Formula & System & Functional & Remark & Result \\
\hline
initially clean rutile TiO$_2$(110) with 2.6 adsorbed HBr molecules per nm² & reaction HBr(g) → HBr(surface, split or whole), cell area 1.15 nm² & HSE06//r2SCAN+rVV10 & not checked against measurements; sensitive to the slab's thickness & coverage-averaged reaction energy, 0 → this coverage -1.07 eV; incremental reaction energy, averaged from 1.7 per nm² up to this coverage -0.79 eV \\
HCl-adsorbed a-HfO$_2$ (5.0 HCl/nm², initially bare surface) & reaction HCl(g) → HCl(surface, split or whole), cell area 1.20 nm² & rev-vdW-DF2//r2SCAN+rVV10 & not checked against measurements; a rebuilt layer, which a real surface needn't reach; one patch of a glass that a learned potential made & coverage-averaged reaction energy, 0 → this coverage -1.51 eV; incremental reaction energy, averaged from 2.5 per nm² up to this coverage -1.20 eV \\
initially bare wurtzite ZnO(10-10), after adsorbing 1.5 H per nm² & reaction 1/2 H2(g) → H(surface), 1.34 nm² cell & r2SCAN+rVV10 & not checked against measurements & coverage-averaged reaction energy, 0 → this coverage -0.30 eV \\
originally bare (0001) face of alpha-Al$_2$O$_3$ after uptake of 10.2 HBr molecules per square nanometer & reaction HBr(g) → HBr(surface, split or whole), cell area 1.37 nm² & r2SCAN+rVV10 & not checked against measurements; a rebuilt layer, which a real surface needn't reach & coverage-averaged reaction energy, 0 → this coverage -0.77 eV; incremental reaction energy, averaged from 7.3 per nm² up to this coverage 1.15 eV \\
Si(100)-(2×1):H (one H on each dimer atom) with 1.7 H per nm² replaced by F & reaction H(surface) + 1/2 F2(g) → F(surface) + 1/2 H2(g), cell area 1.18 nm² & HSE06//r2SCAN+rVV10 & r2SCAN+rVV10 missed its lab check on metals & coverage-averaged reaction energy, 0 → this coverage -3.74 eV \\
bare Mo(100) following sulfur adsorption, 5.1 × 10¹⁴ cm⁻² S added & reaction S(g) → S(surface), cell area 0.79 nm² & RPBE//r2SCAN+rVV10 & r2SCAN+rVV10 missed its lab check; r2SCAN+rVV10's magnetism here may be an artefact & coverage-averaged reaction energy, 0 → this coverage -6.08 eV \\
bare Al(100) following fluorine adsorption, 25.1 × 10¹⁴ cm⁻² F added & reaction F(g) → F(surface), cell area 1.27 nm² & r2SCAN+rVV10 & this method missed its lab check; a rebuilt layer, which a real surface needn't reach & coverage-averaged reaction energy, 0 → this coverage -5.87 eV \\
H-adsorbed diamond(100) (θ = 4.0 H/nm², clean starting surface: 2×1, symmetric dimers) & reaction H(g) → H(surface), cell area 1.01 nm² & RPBE//r2SCAN+rVV10 & r2SCAN+rVV10 missed its lab check on metals; r2SCAN+rVV10's magnetism here may be an artefact & coverage-averaged reaction energy, 0 → this coverage -4.16 eV \\
bare NiAl(110) following oxygen adsorption, 13.0 × 10¹⁴ cm⁻² O added & reaction O(g) → O(surface), cell area 0.92 nm² & RPBE//r2SCAN+rVV10 & r2SCAN+rVV10 missed its lab check; a rebuilt layer, which a real surface needn't reach; r2SCAN+rVV10's magnetism here may be an artefact & coverage-averaged reaction energy, 0 → this coverage -6.30 eV \\
reconstructed hydroxylated hexagonal La$_2$O$_3$(0001) (OH-terminated) with 5.0 OH/nm² replaced by F & reaction OH(surface) + HF(g) → F(surface) + H2O(g), cell area 1.20 nm² & rev-vdW-DF2//r2SCAN+rVV10 & not checked against measurements & coverage-averaged reaction energy, 0 → this coverage -0.82 eV; incremental reaction energy, averaged from 2.5 per nm² up to this coverage -0.77 eV \\
bare Ir(111) following iodine adsorption, 5.2 × 10¹⁴ cm⁻² I added & reaction 1/2 I2(g) → I(surface), cell area 0.76 nm² & r2SCAN+rVV10 & this method missed its lab check & coverage-averaged reaction energy, 0 → this coverage -2.13 eV; incremental reaction energy, averaged from 3.9 per nm² up to this coverage -2.01 eV \\
(010) surface of β-Ga$_2$O$_3$, hydroxylated with 5.8 terminal and 5.8 bridging OH groups per nm², following replacement of 8.7 of these groups per nm² with fluorine atoms & reaction OH(surface) + HF(g) → F(surface) + H2O(g), cell area 1.37 nm² & rev-vdW-DF2//r2SCAN+rVV10 & not checked against measurements; a rebuilt layer, which a real surface needn't reach & coverage-averaged reaction energy, 0 → this coverage -0.19 eV; incremental reaction energy, averaged from 5.8 per nm² up to this coverage -0.06 eV \\
fluorinated bixbyite In$_2$O$_3$ (111) surface, 3.4 bridging fluorine atoms per nm², after replacing 0.6 O per nm² by 2 F each & reaction O(surface) + 2 HF(g) → 2 F(surface) + H2O(g), cell area 1.78 nm² & r2SCAN+rVV10 & not checked against measurements & coverage-averaged reaction energy, 0 → this coverage -1.64 eV \\
initially bare AlN(10-10), after replacing 6.5 N per nm² by 3 F each & reaction N(surface) + 3/2 F2(g) → 3 F(surface) + 1/2 N2(g), 0.93 nm² cell & r2SCAN+rVV10 & not checked against measurements; a rebuilt layer, which a real surface needn't reach & coverage-averaged reaction energy, 0 → this coverage -12.71 eV \\
α-quartz SiO$_2$(0001) with initially 9.7 Q2 silanols (OH groups) per nm², after 1.4 HCl per nm² have adsorbed & reaction HCl(g) → HCl(surface, split or whole), cell area 1.44 nm² & rev-vdW-DF2//r2SCAN+rVV10 & not checked against measurements & coverage-averaged reaction energy, 0 → this coverage -0.29 eV; incremental reaction energy, averaged from 0.7 per nm² up to this coverage -0.30 eV \\
bare Ni(111) following chlorine adsorption, 19.2 × 10¹⁴ cm⁻² Cl added & reaction 1/2 Cl2(g) → Cl(surface), cell area 0.62 nm² & r2SCAN+rVV10 & this method missed its lab check; a lower structure may exist; a rebuilt layer, which a real surface needn't reach & coverage-averaged reaction energy, 0 → this coverage -1.59 eV; incremental reaction energy, averaged from 14.4 per nm² up to this coverage -1.21 eV \\
(10$\bar{1}$0)-oriented β-Si$_3$N$_4$ whose initially bare surface has lost 2 N and gained 3 O at each of 6.0 sites per nm² & reaction 2 N(surface) + 3/2 O2(g) → 3 O(surface) + N2(g), cell area 1.32 nm² & HSE06//r2SCAN+rVV10 & not checked against measurements; the slab may be too thin & coverage-averaged reaction energy, 0 → this coverage -10.81 eV \\
(0001) surface of GaN, three quarters of its topmost gallium atoms capped by NH$_2$ and the remainder by NH$_3$, after exchanging 5.7 NH$_2$ per square nanometer for fluorine & reaction NH2(surface) + HF(g) → F(surface) + NH3(g), cell area 1.05 nm² & RPBE//r2SCAN+rVV10 & not checked against measurements; the polar slab has an unscreened field & coverage-averaged reaction energy, 0 → this coverage -1.25 eV; incremental reaction energy, averaged from 2.9 per nm² up to this coverage -1.11 eV \\
initially bare CoSi2(111), ending in a Si-Co-Si trilayer, after adsorbing 12.8 F per nm² & reaction HF(g) → F(surface) + 1/2 H2(g), cell area 1.10 nm² & r2SCAN+rVV10 & not checked against measurements; a rebuilt layer, which a real surface needn't reach & coverage-averaged reaction energy, 0 → this coverage -1.47 eV \\
bare Cu(111) following fluorine adsorption, 4.6 × 10¹⁴ cm⁻² F added & reaction HF(g) → F(surface) + 1/2 H2(g), cell area 0.66 nm² & rev-vdW-DF2//r2SCAN+rVV10 & r2SCAN+rVV10 missed its lab check & coverage-averaged reaction energy, 0 → this coverage -0.09 eV \\
initially bare m-ZrO$_2$($\bar{1}$11) after adsorption of 0.8 HBr/nm² & reaction HBr(g) → HBr(surface, split or whole), cell area 1.33 nm² & (RPA+rSE)@PBEsol//r2SCAN+rVV10 & not checked against measurements; rSE may overbind here & coverage-averaged reaction energy, 0 → this coverage -2.11 eV \\
bare RuAl(110) following bromine adsorption, 4.0 × 10¹⁴ cm⁻² Br added & reaction 1/2 Br2(g) → Br(surface), cell area 1.00 nm² & RPBE//r2SCAN+rVV10 & r2SCAN+rVV10 missed its lab check; r2SCAN+rVV10's magnetism here may be an artefact & coverage-averaged reaction energy, 0 → this coverage -1.67 eV; incremental reaction energy, averaged from 1.0 per nm² up to this coverage -1.65 eV \\
4H-SiC(0001), with one H on each top Si atom, after adsorbing 1.0 O per nm² & reaction 1/2 O2(g) → O(surface), cell area 0.98 nm² & RPBE//r2SCAN+rVV10 & r2SCAN+rVV10 missed its lab check on metals; on the hexagonally stacked one of this polytype's two terraces & coverage-averaged reaction energy, 0 → this coverage -2.97 eV \\
Cl/Si$_{0.5}$Ge$_{0.5}$(100)-(2×1) (one Cl per dimer atom) + 13.1 O(ads) per nm² & reaction O(g) → O(surface), cell area 1.23 nm² & rev-vdW-DF2//r2SCAN+rVV10 & r2SCAN+rVV10 missed its lab check on metals; a rebuilt layer, which a real surface needn't reach; one random arrangement of the alloy & coverage-averaged reaction energy, 0 → this coverage -6.79 eV \\